DFT (r2SCAN) gives Sc3InN4 (P4mm) a total magnetic moment per atom of 0.0 μB per atom.
BEEF-vdW gives Sc₃Co₄Pd₂In₂Sn (#71) (remark: the magnetic order is undecided) a total magnetic moment per atom of 0.2 μB per atom.
DFT (r2SCAN) predicts that Ti₃MnZn₂C (#227) has a total magnetic moment per atom of 0.3 μB per atom.
HSEsol gives Ba₄Mg₅In₂P₈ (#70) a total magnetic moment per atom of 0.0 μB per atom.